First-principles data

transition-state theory on r2SCAN+rVV10 predicts that one CO2 molecule in reduced-density amorphous SiO2 (single-cell bottleneck, ring: 9 Si + 9 O, centre to nearest atom of unperturbed glass: 2.81 Å, shortest contact: O–O 2.72 Å) (remark: not checked against measurements; the glass is a bond-switching model; may hold only below about 10^4 Pa; uncertain by an order of magnitude or more; a real film may be far more permeable) has a log10 of that cell's dilute-gas permeability in mol/(m s Pa) at 25 °C of -11.0.